DFT results

Sr$_9$Te$_2$SeC$_9$ [P-62m] was studied in SevenNet-l3i5 (machine-learned potential), where its lowest Γ-point phonon frequency excluding acoustic modes (imaginary reported as negative) equals 50.42 cm-1.
Ag$_3$VS$_3$Te [R3m] was studied in r²SCAN, where its lowest Γ-point phonon frequency excluding acoustic modes (imaginary reported as negative) equals 35.34 cm-1.
Experimentally, unstrained SiC (3C, F-43m) has an electronic permittivity of 6.38 (infrared transmission). Experimentally, unstrained SiC (moissanite) has a refractive index of 2.65 (single crystal, synthetic gemstone). Experimentally, unstrained SiC (moissanite, P63mc) has a size of the birefringence of 0.043 (synthetic). 36H-SiC [P3m1] (+1% biaxial strain in the (0001) plane, other dimensions held) was studied in PBEsol, where its lowest Γ-point phonon frequency excluding acoustic modes (imaginary reported as negative) equals 25.80 cm-1, its ⟨ε$_∞$⟩ equals 7.233, its n$_∞$ (orientational average) equals 2.689 and its birefringence (n$_e$ − n$_o$) equals 0.033.
Within r2SCAN+D3(BJ), C$_8$H$_2$I$_4$O$_4$ [C2/m] is found to have a lowest Γ-point phonon frequency excluding acoustic modes (imaginary reported as negative) of 24.91 cm-1.